Simulation summary

At the HSE06 level, cubic KBaAs in No. 216 (on the lattice of KBaSb) (remark: doubtful) shows a direction-averaged hole mass mh (harmonic mean) of 1.350 mₑ.

According to r²SCAN, GaAl4PAs4 in Imm2 has a direction-averaged hole mass mh (harmonic mean) of 0.262 mₑ.